Computed values

We ran r2SCAN+rVV10 on Cs2CuPaS4 in Fddd, No. 70 and found that its ΔE_f is -1.28 eV atom⁻¹.
When InCrO3 in R3c, No. 161 is calculated with DFT-PBEsol, the ΔE_f is -1.75 eV atom⁻¹.
When LuAuSi in P-6m2, No. 187 is calculated with DFT-r2SCAN, the ΔE_f is -0.81 eV atom⁻¹.
When Pb3Mo2F12 in P-6, No. 174 is calculated with DFT-r2SCAN, the ΔE_f is -2.54 eV atom⁻¹.